{"formula": "cubic In2O3", "case": "Ge_{In}, In(S6) site, q = +1, without phonon-carrier scattering, n_def = 1e20 cm⁻³", "xc": "PBEsol (partly with r2SCAN force constants) + T-matrix and Boltzmann transport", "remark": "the same calculation in r2SCAN missed its lab check on dopants that give free carriers; the defect's scattering is probably a little low", "mean defect scattering rate of 0.5 THz phonons [ns⁻¹]": 0.0085, "mean defect scattering rate of 1 THz phonons [ns⁻¹]": 0.13, "mean defect scattering rate of 1.5 THz phonons [ns⁻¹]": 0.68, "mean defect scattering rate of 2 THz phonons [ns⁻¹]": 2.4, "mean defect scattering rate of 3 THz phonons [ns⁻¹]": 20, "mean defect scattering rate of 4 THz phonons [ns⁻¹]": 41}
{"formula": "cubic BN", "case": "H_{N}, charge state +1, 1 unpaired electron, free-carrier scattering neglected, defect concentration 1 × 10²⁰ cm⁻³", "xc": "r2SCAN + T-matrix and Boltzmann transport", "remark": "this method missed its lab check on dopants that give free carriers; the defect's scattering is probably a little low; leaves out scattering by the defect's spin or reorientation", "mean defect scattering rate of 3 THz phonons [ns⁻¹]": 1.4, "mean defect scattering rate of 4 THz phonons [ns⁻¹]": 5.0, "mean defect scattering rate of 6 THz phonons [ns⁻¹]": 43, "mean defect scattering rate of 8 THz phonons [ns⁻¹]": 250, "mean defect scattering rate of 12 THz phonons [ns⁻¹]": 240, "mean defect scattering rate of 16 THz phonons [ns⁻¹]": 180}
{"formula": "zinc-blende InP", "sg": "F-43m", "case": "Zr on In's site, charge +1, no free-carrier scattering, 1e20 defects/cm³", "xc": "PBEsol (partly with r2SCAN force constants) + T-matrix and Boltzmann transport", "remark": "the same calculation in r2SCAN missed its lab check on dopants that give free carriers; the defect's scattering is probably a little low", "mean defect scattering rate of 0.5 THz phonons [ns⁻¹]": 0.12, "mean defect scattering rate of 1 THz phonons [ns⁻¹]": 3.3, "mean defect scattering rate of 1.5 THz phonons [ns⁻¹]": 35, "mean defect scattering rate of 2 THz phonons [ns⁻¹]": 51, "mean defect scattering rate of 3 THz phonons [ns⁻¹]": 4.3}
{"formula": "4H-SiC", "sg": "P63mc", "case": "Er on Si's site, 4H polytype, quasi-cubic (k) Si site, charge -1, no free-carrier scattering, 1e20 defects/cm³", "xc": "PBEsol (partly with r2SCAN force constants) + T-matrix and Boltzmann transport", "remark": "the same calculation in r2SCAN missed its lab check on dopants that give free carriers; the defect's scattering is probably a little low; from a small supercell, whose images affect the defect strongly", "mean defect scattering rate of 2 THz phonons [ns⁻¹]": 10, "mean defect scattering rate of 3 THz phonons [ns⁻¹]": 1100, "mean defect scattering rate of 4 THz phonons [ns⁻¹]": 97, "mean defect scattering rate of 6 THz phonons [ns⁻¹]": 63, "mean defect scattering rate of 8 THz phonons [ns⁻¹]": 86, "mean defect scattering rate of 12 THz phonons [ns⁻¹]": 84}
{"formula": "AlN", "case": "Si_{i}, defects of charge +2 at 1 × 10²⁰ cm⁻³, no scattering by free electrons or holes", "xc": "r2SCAN + T-matrix and Boltzmann transport", "remark": "this method missed its lab check on dopants that give free carriers; the defect's scattering is probably a little low; rough, as a distortion around the defect is nearly unstable", "mean defect scattering rate of 2 THz phonons [ns⁻¹]": 200, "mean defect scattering rate of 3 THz phonons [ns⁻¹]": 14, "mean defect scattering rate of 4 THz phonons [ns⁻¹]": 31, "mean defect scattering rate of 6 THz phonons [ns⁻¹]": 140, "mean defect scattering rate of 8 THz phonons [ns⁻¹]": 190, "mean defect scattering rate of 12 THz phonons [ns⁻¹]": 230}
{"formula": "zinc-blende GeSi", "case": "Bi_{Si}, ordered model, q = +1, n_def = 1×10²⁰ cm⁻³, without phonon-carrier scattering", "xc": "r2SCAN + T-matrix and Boltzmann transport", "remark": "this method missed its lab check on dopants that give free carriers; the real, disordered material conducts heat much less well", "mean defect scattering rate of 0.5 THz phonons [ns⁻¹]": 0.071, "mean defect scattering rate of 1 THz phonons [ns⁻¹]": 2.0, "mean defect scattering rate of 1.5 THz phonons [ns⁻¹]": 56, "mean defect scattering rate of 2 THz phonons [ns⁻¹]": 190, "mean defect scattering rate of 3 THz phonons [ns⁻¹]": 53, "mean defect scattering rate of 4 THz phonons [ns⁻¹]": 51}
{"formula": "β-Ga2O3", "sg": "C2/m", "case": "Fe_{i}, 1 × 10^20 defects per cm^3, each with charge +1 and 3 unpaired electrons, no phonon scattering by free carriers", "xc": "PBEsol (partly with r2SCAN force constants) + T-matrix and Boltzmann transport", "remark": "the same calculation in r2SCAN missed its lab check on dopants that give free carriers; the defect's scattering is probably a little low; leaves out scattering by the defect's spin or reorientation; the longest shear waves are probably too slow; rough, as an atom is too loosely held to be harmonic", "mean defect scattering rate of 1 THz phonons [ns⁻¹]": 9.5}
{"formula": "GaAs", "case": "Ca_{Ga}, defects of charge -1 at 1 × 10²⁰ cm⁻³, no scattering by free electrons or holes", "xc": "PBEsol (partly with r2SCAN force constants) + T-matrix and Boltzmann transport", "remark": "the same calculation in r2SCAN missed its lab check on dopants that give free carriers; the defect's scattering is probably a little low; from a small supercell, whose images affect the defect strongly", "mean defect scattering rate of 0.5 THz phonons [ns⁻¹]": 0.39, "mean defect scattering rate of 1 THz phonons [ns⁻¹]": 53, "mean defect scattering rate of 1.5 THz phonons [ns⁻¹]": 59, "mean defect scattering rate of 2 THz phonons [ns⁻¹]": 85, "mean defect scattering rate of 3 THz phonons [ns⁻¹]": 54, "mean defect scattering rate of 4 THz phonons [ns⁻¹]": 6.7}
{"formula": "monoclinic HfO2", "sg": "P21/c", "case": "Nb on Hf's site, charge +1, no free-carrier scattering, 1e20 defects/cm³", "xc": "r2SCAN + T-matrix and Boltzmann transport", "remark": "this method missed its lab check on dopants that give free carriers; the defect's scattering is probably a little low; the host's anharmonic force constants fit less well than usual", "mean defect scattering rate of 1.5 THz phonons [ns⁻¹]": 0.51, "mean defect scattering rate of 2 THz phonons [ns⁻¹]": 1.6, "mean defect scattering rate of 3 THz phonons [ns⁻¹]": 8.3, "mean defect scattering rate of 4 THz phonons [ns⁻¹]": 24, "mean defect scattering rate of 6 THz phonons [ns⁻¹]": 47, "mean defect scattering rate of 8 THz phonons [ns⁻¹]": 81}
{"formula": "zinc-blende AlAs", "sg": "F-43m", "case": "In on Al's site, neutral, 1e20 defects/cm³", "xc": "r2SCAN + T-matrix and Boltzmann transport", "remark": "this method missed its lab check", "mean defect scattering rate of 0.5 THz phonons [ns⁻¹]": 0.025, "mean defect scattering rate of 1 THz phonons [ns⁻¹]": 0.65, "mean defect scattering rate of 1.5 THz phonons [ns⁻¹]": 10, "mean defect scattering rate of 2 THz phonons [ns⁻¹]": 170, "mean defect scattering rate of 3 THz phonons [ns⁻¹]": 49, "mean defect scattering rate of 4 THz phonons [ns⁻¹]": 40}
{"formula": "wurtzite GaN", "sg": "P63mc", "case": "La on Ga's site, neutral, 1e20 defects/cm³", "xc": "r2SCAN + T-matrix and Boltzmann transport", "remark": "this method missed its lab check", "mean defect scattering rate of 1 THz phonons [ns⁻¹]": 0.41, "mean defect scattering rate of 1.5 THz phonons [ns⁻¹]": 3.4, "mean defect scattering rate of 2 THz phonons [ns⁻¹]": 32, "mean defect scattering rate of 3 THz phonons [ns⁻¹]": 160, "mean defect scattering rate of 4 THz phonons [ns⁻¹]": 60, "mean defect scattering rate of 6 THz phonons [ns⁻¹]": 48}
{"formula": "ZnInGaO4", "sg": "R3m", "case": "P_{Ga}, ordered model, q = +2, n_def = 1×10²⁰ cm⁻³, without phonon-carrier scattering", "xc": "HSE06 (partly with r2SCAN force constants) + T-matrix and Boltzmann transport", "remark": "the same calculation in r2SCAN missed its lab check on dopants that give free carriers; the defect's scattering is probably a little low; the real, disordered material conducts heat much less well", "mean defect scattering rate of 0.5 THz phonons [ns⁻¹]": 0.023, "mean defect scattering rate of 1 THz phonons [ns⁻¹]": 0.29, "mean defect scattering rate of 1.5 THz phonons [ns⁻¹]": 1.3, "mean defect scattering rate of 2 THz phonons [ns⁻¹]": 4.0, "mean defect scattering rate of 3 THz phonons [ns⁻¹]": 42, "mean defect scattering rate of 4 THz phonons [ns⁻¹]": 53}
{"formula": "C", "sg": "Fd-3m", "case": "Na_{C}, neutral defect with 3 unpaired electrons, concentration 1 × 10²⁰ cm⁻³", "xc": "PBEsol (partly with r2SCAN force constants) + T-matrix and Boltzmann transport", "remark": "the same calculation in r2SCAN missed its lab check; leaves out scattering by the defect's spin or reorientation; from a small supercell, whose images affect the defect strongly; rough, as a distortion around the defect is nearly unstable", "mean defect scattering rate of 4 THz phonons [ns⁻¹]": 22, "mean defect scattering rate of 6 THz phonons [ns⁻¹]": 39, "mean defect scattering rate of 8 THz phonons [ns⁻¹]": 20, "mean defect scattering rate of 12 THz phonons [ns⁻¹]": 56, "mean defect scattering rate of 16 THz phonons [ns⁻¹]": 130, "mean defect scattering rate of 24 THz phonons [ns⁻¹]": 120}
{"formula": "sapphire (Al2O3)", "case": "Fe_{Al}, neutral defect with 5 unpaired electrons, concentration 1 × 10²⁰ cm⁻³", "xc": "PBEsol (partly with r2SCAN force constants) + T-matrix and Boltzmann transport", "remark": "the same calculation in r2SCAN missed its lab check; leaves out scattering by the defect's spin or reorientation", "mean defect scattering rate of 2 THz phonons [ns⁻¹]": 0.19, "mean defect scattering rate of 3 THz phonons [ns⁻¹]": 1.4, "mean defect scattering rate of 4 THz phonons [ns⁻¹]": 8.1, "mean defect scattering rate of 6 THz phonons [ns⁻¹]": 160, "mean defect scattering rate of 8 THz phonons [ns⁻¹]": 84, "mean defect scattering rate of 12 THz phonons [ns⁻¹]": 65}
{"formula": "GaP", "case": "H_{P}, defect charge +2, H in a relaxed off-site position, scattering by free carriers excluded, 1e20 defects per cm³", "xc": "r2SCAN + T-matrix and Boltzmann transport", "remark": "this method missed its lab check on dopants that give free carriers; the defect's scattering is probably a little low; rough, as an atom is too loosely held to be harmonic", "mean defect scattering rate of 0.5 THz phonons [ns⁻¹]": 0.17, "mean defect scattering rate of 1 THz phonons [ns⁻¹]": 3.7, "mean defect scattering rate of 1.5 THz phonons [ns⁻¹]": 37, "mean defect scattering rate of 2 THz phonons [ns⁻¹]": 170, "mean defect scattering rate of 3 THz phonons [ns⁻¹]": 91}
{"formula": "InAs", "case": "Ge_{In}, defects of charge +1 at 1 × 10²⁰ cm⁻³, no scattering by free electrons or holes", "xc": "r2SCAN + T-matrix and Boltzmann transport", "remark": "this method missed its lab check on dopants that give free carriers; the defect's scattering is probably a little low; the host's gap nearly or wholly closes in this functional", "mean defect scattering rate of 0.5 THz phonons [ns⁻¹]": 0.028, "mean defect scattering rate of 1 THz phonons [ns⁻¹]": 0.99, "mean defect scattering rate of 1.5 THz phonons [ns⁻¹]": 18, "mean defect scattering rate of 2 THz phonons [ns⁻¹]": 54}
{"formula": "InN", "case": "Sb_{In}, defects of charge +2 at 1 × 10²⁰ cm⁻³, no scattering by free electrons or holes", "xc": "HSE06 (partly with r2SCAN force constants) + T-matrix and Boltzmann transport", "remark": "the same calculation in r2SCAN missed its lab check on dopants that give free carriers; the defect's scattering is probably a little low", "mean defect scattering rate of 0.5 THz phonons [ns⁻¹]": 0.0051, "mean defect scattering rate of 1 THz phonons [ns⁻¹]": 0.088, "mean defect scattering rate of 1.5 THz phonons [ns⁻¹]": 0.47, "mean defect scattering rate of 2 THz phonons [ns⁻¹]": 1.8, "mean defect scattering rate of 3 THz phonons [ns⁻¹]": 20, "mean defect scattering rate of 4 THz phonons [ns⁻¹]": 27}
{"formula": "Si", "case": "As_{Si}, defects of charge +1 at 1 × 10²⁰ cm⁻³, no scattering by free electrons or holes", "xc": "r2SCAN + T-matrix and Boltzmann transport", "remark": "this method missed its lab check on dopants that give free carriers", "mean defect scattering rate of 1 THz phonons [ns⁻¹]": 0.080, "mean defect scattering rate of 1.5 THz phonons [ns⁻¹]": 0.49, "mean defect scattering rate of 2 THz phonons [ns⁻¹]": 2.1, "mean defect scattering rate of 3 THz phonons [ns⁻¹]": 37, "mean defect scattering rate of 4 THz phonons [ns⁻¹]": 84, "mean defect scattering rate of 6 THz phonons [ns⁻¹]": 41}
{"formula": "wurtzite ZnO", "sg": "P63mc", "case": "vacancy on Zn's site, charge -2, no free-carrier scattering, 1e20 defects/cm³", "xc": "r2SCAN + T-matrix and Boltzmann transport", "remark": "this method missed its lab check on dopants that give free carriers; the defect's scattering is probably a little low; a lower structure may have been missed; this charge state may not be the stable one; rough, as an atom is too loosely held to be harmonic", "mean defect scattering rate of 1.5 THz phonons [ns⁻¹]": 110, "mean defect scattering rate of 2 THz phonons [ns⁻¹]": 46, "mean defect scattering rate of 3 THz phonons [ns⁻¹]": 88, "mean defect scattering rate of 4 THz phonons [ns⁻¹]": 87}
{"formula": "MgO", "case": "As_{O}, 1 × 10^20 defects per cm^3, each with charge +1 and 2 unpaired electrons, no phonon scattering by free carriers", "xc": "r2SCAN + T-matrix and Boltzmann transport", "remark": "this method missed its lab check on dopants that give free carriers; the defect's scattering is probably a little low; leaves out scattering by the defect's spin or reorientation", "mean defect scattering rate of 2 THz phonons [ns⁻¹]": 2.0, "mean defect scattering rate of 3 THz phonons [ns⁻¹]": 14, "mean defect scattering rate of 4 THz phonons [ns⁻¹]": 220, "mean defect scattering rate of 6 THz phonons [ns⁻¹]": 210, "mean defect scattering rate of 8 THz phonons [ns⁻¹]": 210, "mean defect scattering rate of 12 THz phonons [ns⁻¹]": 270}
{"formula": "AlSb", "case": "O_{i}, defects of charge -2 at 1 × 10²⁰ cm⁻³, no scattering by free electrons or holes", "xc": "r2SCAN + T-matrix and Boltzmann transport", "remark": "this method missed its lab check on dopants that give free carriers; the defect's scattering is probably a little low", "mean defect scattering rate of 0.5 THz phonons [ns⁻¹]": 0.21, "mean defect scattering rate of 1 THz phonons [ns⁻¹]": 3.9, "mean defect scattering rate of 1.5 THz phonons [ns⁻¹]": 40, "mean defect scattering rate of 2 THz phonons [ns⁻¹]": 95, "mean defect scattering rate of 3 THz phonons [ns⁻¹]": 120}
{"formula": "β-Si3N4", "sg": "P6_3/m", "case": "Cr_{Si}, neutral defect with 2 unpaired electrons, concentration 1 × 10²⁰ cm⁻³", "xc": "HSE06 (partly with r2SCAN force constants) + T-matrix and Boltzmann transport", "remark": "the same calculation in r2SCAN missed its lab check; leaves out scattering by the defect's spin or reorientation; this method makes the pure crystal's conductivity far too high", "mean defect scattering rate of 2 THz phonons [ns⁻¹]": 0.49, "mean defect scattering rate of 3 THz phonons [ns⁻¹]": 6.4, "mean defect scattering rate of 4 THz phonons [ns⁻¹]": 17, "mean defect scattering rate of 6 THz phonons [ns⁻¹]": 150, "mean defect scattering rate of 8 THz phonons [ns⁻¹]": 120, "mean defect scattering rate of 12 THz phonons [ns⁻¹]": 96}
{"formula": "rutile SnO2", "sg": "P4_2/mnm", "case": "vanadium atom occupying a Sn lattice site, defects of charge +1 at 1 × 10²⁰ cm⁻³, no scattering by free electrons or holes", "xc": "HSE06 (partly with r2SCAN force constants) + T-matrix and Boltzmann transport", "remark": "the same calculation in r2SCAN missed its lab check on dopants that give free carriers; the defect's scattering is probably a little low; the change in the bonds probably reaches beyond the atoms calculated; rough, as an atom is too loosely held to be harmonic", "mean defect scattering rate of 1.5 THz phonons [ns⁻¹]": 1.6, "mean defect scattering rate of 2 THz phonons [ns⁻¹]": 4.7, "mean defect scattering rate of 3 THz phonons [ns⁻¹]": 42, "mean defect scattering rate of 4 THz phonons [ns⁻¹]": 67, "mean defect scattering rate of 6 THz phonons [ns⁻¹]": 56, "mean defect scattering rate of 8 THz phonons [ns⁻¹]": 110}
{"formula": "zinc-blende BP", "sg": "F-43m", "case": "W on B's site, charge -1, no free-carrier scattering, 1e20 defects/cm³", "xc": "r2SCAN + T-matrix and Boltzmann transport", "remark": "this method missed its lab check on dopants that give free carriers", "mean defect scattering rate of 1.5 THz phonons [ns⁻¹]": 1.8, "mean defect scattering rate of 2 THz phonons [ns⁻¹]": 8.9, "mean defect scattering rate of 3 THz phonons [ns⁻¹]": 600, "mean defect scattering rate of 4 THz phonons [ns⁻¹]": 190, "mean defect scattering rate of 6 THz phonons [ns⁻¹]": 83, "mean defect scattering rate of 8 THz phonons [ns⁻¹]": 160}
{"formula": "wurtzite BeO", "case": "H_{O}, defects of charge +1 at 1 × 10²⁰ cm⁻³, no scattering by free electrons or holes", "xc": "PBEsol (partly with r2SCAN force constants) + T-matrix and Boltzmann transport", "remark": "the same calculation in r2SCAN missed its lab check on dopants that give free carriers; the defect's scattering is probably a little low", "mean defect scattering rate of 3 THz phonons [ns⁻¹]": 0.74, "mean defect scattering rate of 4 THz phonons [ns⁻¹]": 2.7, "mean defect scattering rate of 6 THz phonons [ns⁻¹]": 51, "mean defect scattering rate of 8 THz phonons [ns⁻¹]": 79, "mean defect scattering rate of 12 THz phonons [ns⁻¹]": 90, "mean defect scattering rate of 16 THz phonons [ns⁻¹]": 100}
{"formula": "B3 AlP", "case": "Si_{i}, defects of charge +2 at 1 × 10²⁰ cm⁻³, no scattering by free electrons or holes", "xc": "HSE06 (partly with r2SCAN force constants) + T-matrix and Boltzmann transport", "remark": "the same calculation in r2SCAN missed its lab check on dopants that give free carriers; the defect's scattering is probably a little low; rough, as an atom is too loosely held to be harmonic", "mean defect scattering rate of 1 THz phonons [ns⁻¹]": 7.1, "mean defect scattering rate of 1.5 THz phonons [ns⁻¹]": 300, "mean defect scattering rate of 2 THz phonons [ns⁻¹]": 28, "mean defect scattering rate of 3 THz phonons [ns⁻¹]": 41, "mean defect scattering rate of 4 THz phonons [ns⁻¹]": 100, "mean defect scattering rate of 6 THz phonons [ns⁻¹]": 140}